Computed values

r2SCAN ΔSCF on r2SCAN+rVV10 geometries predicts that a C atom (in C2F3O2; bonded to 2 O and C) of reacted CF3COOH (split into C2F3O2 (on Si) and H (on O)) on SiO₂ (amorphous, dried, strained and exposed Si, free OH: 1.4/nm²) (coverage = 0.69/nm2) (remark: not checked against measurements; one small patch, and a learned potential made the glass; the surface is metastable, as it has a lower form; other products may be lower; less sure, as electrons probably drifted into a level that the hole pulls down) has a C 1s CLS vs. the C site with 2 O and one C as bonded neighbors in gas-phase CF₃COOH of -0.67 eV and a final-state contribution to the C 1s core-level shift relative to C bonded to 2 O and C in gas-phase CF₃COOH of -1.06 eV.
r2SCAN ΔSCF on r2SCAN+rVV10 geometries gives a C atom (bonded to 2 H, O and C) of intact adsorbed SiMe3(OEt) on amorphous HfO₂ bearing 6.7 OH groups per square nanometer (coverage = 0.84/nm2) (remark: not checked against measurements; one small patch, and a learned potential made the glass) a core-level C 1s binding-energy shift (relative to C bonded to 2 H, O and C in gaseous SiMe3(OEt)) of -0.92 eV, an initial-state part of the C 1s shift (relative to C bonded to 2 H, O and C in gaseous SiMe3(OEt)) of 0.35 eV and a final-state (screening) part of the C 1s shift (relative to C bonded to 2 H, O and C in gaseous SiMe3(OEt)) of -1.27 eV.
r2SCAN ΔSCF on r2SCAN+rVV10 geometries gives a C atom (bonded to 2 F and C, and to Si of the surface; one of 2 alike) of intact adsorbed hexafluorobutadiene on bare Si(100), with buckled dimers (p(2×2)) (coverage 0.85 per nm²) (remark: not checked against measurements) a C 1s CLS vs. the C site with 2 F and one C as bonded neighbors in gas-phase C₄F₆ of -3.06 eV, an initial-state contribution to the C 1s core-level shift relative to C bonded to 2 F and C in gas-phase C₄F₆ of -0.79 eV and a final-state contribution to the C 1s core-level shift relative to C bonded to 2 F and C in gas-phase C₄F₆ of -2.27 eV.
PBEsol ΔSCF on r2SCAN+rVV10 geometries predicts that a C atom (in C3H7ClSi; bonded to 2 H, C and Si) of reacted Si(nPr)Cl3 (split into C3H7ClSi (on O and Ru) and 2 × Cl (on Ru)) on (0001) face of ruthenium with 25% of its hcp hollows filled by oxygen in a 2×2 superstructure (coverage = 0.99/nm2) (remark: not checked against measurements; other products may be lower) has a core-level C 1s binding-energy shift (relative to C bonded to 2 H, C and Si in gaseous Si(nPr)Cl3, after adding the adsorbate-free surface's work function) of -1.61 eV.
HSE06 ΔSCF on r2SCAN+rVV10 geometries predicts that a C atom (bonded to 3 H and Al; one of 3 alike) of intact adsorbed AlMe3 on amorphous Al₂O₃ bearing 7.2 OH groups per square nanometer (coverage = 0.90/nm2) (remark: not checked against measurements; one small patch, and a learned potential made the glass; the surface is metastable, as it has a lower form; at best metastable, as a reacted form is lower; a bond of the surface opens) has a C 1s BE shift from the vapor-phase AlMe3 value for C with bonds to 3 H and Al of -1.59 eV.
r2SCAN ΔSCF on r2SCAN+rVV10 geometries predicts that a C atom (in CO; bonded to O, and to 3 Ir of the surface) of reacted Mo(CO)6 (split into C5MoO5 (on Ir and O) and CO (on Ir)) on p(2×2)-O/Ir(111) (0.25 ML, fcc hollow) (coverage = 0.98/nm2) (remark: not checked against measurements; other products may be lower) has a chemical shift ΔE_b of the C 1s photoelectron line after adding the work function of the surface without adsorbates, taking C attached to O and Mo in gas-phase Mo hexacarbonyl as zero of -2.20 eV, an initial-state part of the C 1s shift (relative to C bonded to O and Mo in gaseous hexacarbonylmolybdenum, after adding the adsorbate-free surface's work function) of 0.60 eV and a final-state (screening) part of the C 1s shift (relative to C bonded to O and Mo in gaseous hexacarbonylmolybdenum, after adding the adsorbate-free surface's work function) of -2.80 eV.
HSE06 ΔSCF on r2SCAN+rVV10 geometries predicts that a C atom (in CH2O; bonded to 2 H and O, and to N of the surface) of reacted HCHO (turned into CH4NO (with NH2 from the slab, on Si)) on (0001)-oriented β-Si₃N₄ with surface concentrations of 6.0 × 10¹⁴ NH₂/cm² and 6.0 × 10¹⁴ NH/cm² (coverage = 0.67/nm2) (remark: not checked against measurements; other products may be lower) has a C 1s CLS (reference: C bonded to 2 H and O in HCHO gas) of -3.23 eV.